Calculated properties

Calculations on B<sub>4</sub>Ir<sub>4</sub>Lu in P4<sub>2</sub>/n, no. 86 with a learned potential, at 300 K with vibrations, on a structure that the potential relaxed and DFT didn't yield a volume at 300 K with vibrations by a learned potential of 11.75 Å³ per atom.